Calculated properties

rev-vdW-DF2 gives H2O(ads) on Ru(10-15) with an initial acetylacetonate coverage of 1.8 per nm² (1.69 nm² cell, acac: acetylacetonate) (remark: this method missed its lab check on clean surfaces; the clean surface's cell may differ in width) a change in adsorption energy from the clean surface (positive if weaker) of -0.34 eV.
DFT-PBEsol gives Ba-doped polar orthorhombic ZrO2 (Pca2₁) with Ba on 3.12% of cation sites and charge-compensating vacancies on 1.56% of O sites ((001) film, -3% biaxial strain, one Zr31BaO63 SQS) (remark: not checked against measurements) a mean static permittivity (at fixed strain) of 24.5, a static permittivity normal to the film (at fixed strain) of 28.1, a mean optical permittivity of 5.52, a static permittivity along the long axis a (at fixed strain) of 20.8, a static permittivity along b (at fixed strain) of 24.5 and a static permittivity along the polar axis c (at fixed strain) of 28.1.
HSE06 on r²SCAN geometries predicts that an O atom (bonded to 1 In, 1 Ga and 2 Zn at 1.88 to 2.18 Å) in non-crystalline In–Ga–Zn oxide with [In]:[Ga]:[Zn] = 2:2:1 (no defects, quench #2) (remark: such values missed their lab check; a learned potential made the glass) has a quadrupole coupling C_Q of ¹⁷O of 2.54 MHz.
r²SCAN+rVV10 predicts that the tetragonal P42/nmc phase of ZrO2 with La (6.25% of cation sites) and Ti (3.12% of cation sites), charge-balanced by vacancies on 1.56% of the O sublattice (zero external stress, random alloy modelled by one Zr29La2TiO63 SQS) (remark: this method missed its lab check) has a mean static permittivity (at fixed strain) of 40.7, a lowest principal static permittivity (at fixed strain) of 23.1, a middle principal static permittivity (at fixed strain) of 46.1 and a highest principal static permittivity (at fixed strain) of 53.1.
rev-vdW-DF2//r²SCAN+rVV10 predicts that Ti(OiPr)4 adsorbed on hydroxylated monoclinic HfO2(-111), with 2.3 terminal OH, 2.3 bridging OH and 2.3 H2O per nm² (molecular adsorption, coverage 0.57 nm⁻²) (remark: not checked against measurements; a bond of the surface opens) has an adsorption energy (negative if bound) of -1.88 eV.
r²SCAN+rVV10 gives Pca2₁ ZrO2 with 6.25% Ge on the cation sites (zero external stress, random alloy modelled by one Zr30Ge2O64 SQS) (remark: not checked against measurements) a lattice constant a of 5.296 Å, a lattice constant b of 5.042 Å and a lattice constant c of 5.069 Å.
r²SCAN+rVV10 predicts that the reaction C4H11O2Si* + H* → C4H10 + H2O2Si* at a full inhibitor layer of butyltrihydroxysilane (bound by Si(nBu)(OH)3 + H* → SiC4H11O2* + H2O; 2.8 per nm²) on amorphous SiO2 with 4.1×10¹⁴ OH/cm² (lateral cell area: 1.45 nm²) (remark: this method missed its lab check on layers' densities and losses; one patch of a glass that a learned potential made; the slab has a lower form) has a reaction energy (to the adsorbed products) of -0.99 eV, a reaction energy (to the separated products) of -0.61 eV and a desorption energy of the gaseous product of 0.38 eV.
r²SCAN+rVV10 gives Ca-doped polar orthorhombic Hf0.5Zr0.5O2 (Pca2₁) with Ca on 3.12% of cation sites and charge-compensating vacancies on 1.56% of O sites ((001) film with εxx = εyy = -1% in the film plane, one Zr16Hf15CaO63 SQS supercell, all polar units switched together via the tetragonal phase) (remark: this method missed its lab check; real films switch at far lower fields) an intrinsic coercive field from the path's steepest slope (forward) of 10.4 MV/cm and an intrinsic coercive field from the path's steepest slope (backward) of 8.6 MV/cm.
rev-vdW-DF2 gives substitutional P at the Ru site 2.1 Å below the Al/Ru-terminated RuAl(110) surface (remark: this method missed its lab check on pure metals) a substitution energy (P taken from gaseous PH3 minus 3/2 H2, Ru returned to solid Ru) of -0.15 eV and a segregation energy (from the like site 4.2 Å deep, negative if this site is favored) of -0.82 eV.
DFT (r2SCAN) gives an extra In atom in porous organosilicate glass (SiCOH) with two methyl groups to three Si (charge +1, mean over cells) (remark: the glass is a bond-switching model) a Bader charge of In (at the start of migration) of 0.88 e, a net spin moment (at the start of migration) of 0 μB, a distance from In to its nearest atom (at the start of migration) of 2.65 Å and a strain energy of the glass (at the start of migration) of 0.43 eV.
DD-RSH-CAM gives W on In's site in InAl7N8 (Cm) (an ordered alloy) (remark: spin-orbit coupling matters here, and is left out; less sure for a partly filled d or f shell) a transition level above valence band (0/-1) of 4.94 eV and a transition level below conduction band (0/-1) of 0.28 eV.
HSE06 ΔSCF on r²SCAN geometries predicts that an In atom (with a share of the trapped electrons; neighbours O at 2.08, 2.21, 2.29 and 2.58 Å; nearest metal Ga at 2.59 Å; 3.55 Å from the defect) at interstitial H (charge -1; as a hydroxyl; nearest metals Zn at 2.4 Å, Zn at 2.5 Å, Ga at 2.5 Å, Ga at 2.5 Å and In at 2.8 Å) in amorphous InGaZnO4 (remark: not checked against measurements; a learned potential made the glass; metals trap two of the electrons, and in HSE06 such forms are almost never as stable as charge +1; without the cell's charged background, about 0.2 eV higher per unit of positive charge) has a core-level In 3d binding-energy shift (relative to its element's mean in the defect-free film) of -0.14 eV.